{"formula": "gaseous Fe(iPr-amd)", "case": "name: (N,N'-diisopropylacetamidinato)iron", "xc": "B2GP-PLYP-D3(BJ)//ωB97X-D3(BJ)", "remark": "not checked against measurements", "anion VDE [eV]": 0.34}
{"formula": "gaseous Co(SiH3)(CO)", "case": "name: carbonyl(silyl)cobalt", "xc": "r2SCAN-D4//ωB97X-D3(BJ)", "remark": "not checked against measurements; the double hybrid and the other functionals disagree", "anion VDE [eV]": 1.93}
{"formula": "gaseous ZrH", "case": "name: zirconium monohydride", "xc": "ωB97M-V//ωB97X-D3(BJ)", "remark": "not checked against measurements", "anion VDE [eV]": 0.77}
{"formula": "gaseous Mo(CO)2", "case": "name: dicarbonylmolybdenum", "xc": "ωB97M-V//ωB97X-D3(BJ)", "remark": "not checked against measurements", "anion VDE [eV]": 1.29}
{"formula": "gaseous HfFCl", "case": "name: chlorofluorohafnium", "xc": "CCSD(T)//ωB97X-D3(BJ)", "remark": "not checked against measurements", "anion VDE [eV]": 1.36}
{"formula": "gaseous CH2OH", "case": "name: hydroxymethyl radical", "xc": "PBE0-D3(BJ)//ωB97X-D3(BJ)", "remark": "not checked against measurements; the ion is at best metastable", "anion VDE [eV]": 0.46}
{"formula": "gaseous GaCl(NMe3)", "case": "name: chloro(trimethylamine)gallium", "xc": "ωB97M-V//ωB97X-D3(BJ)", "remark": "not checked against measurements; more diffuse functions might bind the anion more; the ion is at best metastable", "anion VDE [eV]": 0.00}
{"formula": "gaseous Mo(SiMe3)F5", "case": "name: pentafluoro(trimethylsilyl)molybdenum", "xc": "B2GP-PLYP-D3(BJ)//ωB97X-D3(BJ)", "remark": "not checked against measurements; lacks the spin-orbit correction", "vertical detachment energy of the anion (weakly bound fragments) [eV]": 3.40}